DFT results

We ran r2SCAN+rVV10 and r2SCAN on Bi2Se2S [Pnma] and found that its h⁺ polaron eff. mass is 1.0 m0.

When gadolinium substituting for strontium (Gd_Sr) in orthorhombic Sr3TeS2 [Immm] (atomic position 4i: 0, 0, 0.32) is calculated with r2SCAN+rVV10 with HSE06 band edges (remark: further charges may be stable; 4f levels left out), the (+1/0) level relative to the valence band maximum is 2.58 eV and the (+1/0) level's depth below the conduction band minimum is 0.06 eV.